DFT results

compound & symmetry & theory & remark & alloy formation enthalpy from the I-42d parent compounds SiS2 and SiTe2 [meV atom⁻¹] \\
\hline
SiTeS & I212121 & HSE & doubtful: it includes the strain energy of another functional's geometry & 37.49 \\